DFT results

Calculations on Pb replacing In (Pb_{In}) in tetragonal In₂GaAsSb₂ in I4̄m2, #119 (substitution level 1/10) with DFT (LDA) (remark: doubtful: it includes the strain energy of another functional's geometry) yield a substitutional energy of 0.75 eV.